First-principles data

At the DFT-PBEsol level, a sheet of ZrSnS4 shows a valence band maximum below the vacuum level of 6.52 eV.

At the DFT-PBE level, a 2D sheet of BiS3Sb (+1.5% equibiaxial in-plane strain) (remark: doubtful) shows a valence band maximum below the vacuum level of 6.21 eV.

According to DFT-r2SCAN, a 2D sheet of BiSbTe3 (remark: doubtful) has a valence band maximum below the vacuum level of 5.30 eV.

According to DFT-r2SCAN, a 2D sheet of ZrSe2 (zirconium diselenide) (fixed PtSe2 cell) has a valence band maximum below the vacuum level of 5.73 eV.

At the revPBE level, a sheet of Sb2Te3 shows a valence band maximum below the vacuum level of 4.98 eV.

According to DFT-HSE06, a 2D sheet of MoSe2 (molybdenum diselenide) has a valence band maximum below the vacuum level of 5.73 eV.

According to DFT (LDA), a 2D sheet of Cl2P2SnZr (remark: doubtful) has a valence band maximum below the vacuum level of 5.91 eV.

According to DFT-PBEsol, a 2D sheet of Bi2SeTe2 (uniaxial strain ε_yy = -2%, y in-plane and ⊥ shortest lattice vector) (remark: doubtful) has a valence band maximum below the vacuum level of 5.88 eV.

According to DFT-PBEsol, a sheet of GeI2 has a valence band maximum below the vacuum level of 5.77 eV.

According to DFT (LDA), a 2D sheet of GeSe6Sn2 has a valence band maximum below the vacuum level of 5.97 eV.

According to DFT-PBEsol, a sheet of HfZrSe2Te2 (+6% uniaxial strain along a shortest lattice vector, other dimensions held) has a valence band maximum below the vacuum level of 5.16 eV.

At the DFT-PBEsol level, a sheet of Sb2STe2 (+2.25% biaxial strain in its plane) (remark: doubtful) shows a valence band maximum below the vacuum level of 5.90 eV.

According to DFT-PBE, a 2D sheet of Al4Cl3N3 (remark: doubtful) has a valence band maximum below the vacuum level of 6.53 eV.

At the DFT-HSE06 level, a sheet of GaS (on the lattice of GaSe) shows a valence band maximum below the vacuum level of 6.56 eV.

According to PW91, a 2D sheet of CdCl2 (cadmium chloride) has a valence band maximum below the vacuum level of 8.10 eV.

According to PBE0@PBE, a 2D sheet of InS (indium monosulfide) has a valence band maximum below the vacuum level of 7.28 eV.

At the DFT (LDA) level, a 2D sheet of HgSeSnTe (+1.5% equibiaxial in-plane strain) (remark: doubtful) shows a valence band maximum below the vacuum level of 4.90 eV.

At the WC+SOC level, a 2D sheet of SSeSn shows a valence band maximum below the vacuum level of 6.22 eV.

According to DFT-PBE, a 2D sheet of CoCl2 (cobalt chloride) has a valence band maximum below the vacuum level of 6.27 eV.

At the LAK level, a 2D sheet of lead tin oxide (PbSnO2) (+1% equibiaxial in-plane strain) (remark: doubtful) shows a valence band maximum below the vacuum level of 5.90 eV.

According to PBE+D3, a 2D sheet of Ga2In4SSe5 (-1.5% equibiaxial in-plane strain) (remark: doubtful) has a valence band maximum below the vacuum level of 5.86 eV.

According to DFT-PBE, a 2D sheet of BrPW (remark: doubtful) has a valence band maximum below the vacuum level of 5.89 eV.

At the DFT-r2SCAN level, a 2D sheet of SeTeW (remark: doubtful) shows a valence band maximum below the vacuum level of 5.00 eV.

According to DFT-r2SCAN, a 2D sheet of As2BiSbSe3Te3 (remark: doubtful) has a valence band maximum below the vacuum level of 5.42 eV.